DFT results

MgTiN2 [I-42d]
functional: r²SCAN
magnetic moment per atom: 0.0 Bohr magnetons per atom

Hf2ReGa [P4/mmm]
functional: r²SCAN
magnetic moment per atom: 0.0 Bohr magnetons per atom

Li2GeO3 (lithium metagermanate) [Cmc21]
functional: HSE06+D3
magnetic moment per atom: 0.0 Bohr magnetons per atom

Cr2SiB2 [Cmmm]
functional: r²SCAN
magnetic moment per atom: 0.0 Bohr magnetons per atom

ZrCoSi3 [Cmmm]
functional: r²SCAN
magnetic moment per atom: 0.0 Bohr magnetons per atom

Tl2Te5O13 [P-1]
functional: r²SCAN+rVV10
magnetic moment per atom: 0.0 Bohr magnetons per atom

Ir3Zn [R-3m]
functional: r²SCAN
magnetic moment per atom: 0.0 Bohr magnetons per atom

Re3Co [P63/mmc]
functional: r²SCAN
magnetic moment per atom: 0.2 Bohr magnetons per atom

Ag8InGa7O16 [C2/m]
functional: r²SCANh
magnetic moment per atom: 0.0 Bohr magnetons per atom

K3ErF6 [P21/c]
functional: r²SCAN
remark: 4f moments left out
magnetic moment per atom: 0.0 Bohr magnetons per atom

ThAg2 [P6/mmm]
functional: r²SCAN+rVV10
magnetic moment per atom: 0.0 Bohr magnetons per atom

Cu2CdSnSeS3 [Cm]
functional: r²SCANh
magnetic moment per atom: 0.0 Bohr magnetons per atom